First-principles data

When fluorine (#69) (external pressure of 4 GPa) is calculated with rev-vdW-DF2, the volume is 11.5 Å³/atom. We ran DSH on SeO2 (Pmc21) (-1% biaxial strain in the (010) plane) and found that its calculated smallest direct gap is 6.865 eV and its median energy of the optical transitions is 10.18 eV. We ran DFT (r2SCAN) on CaZn2Si2 (I4/mmm) (on the lattice of CaAu2Si2) and found that its density of states within about 0.2 eV of the Fermi level is 0.150 states/eV per atom. We ran hybrid DFT (HSE06) on BaCdAu2As2 (barium cadmium gold arsenide) (#164) (remark: doubtful: it includes the strain energy of another functional's geometry) and found that its formation energy is -0.52 eV/atom.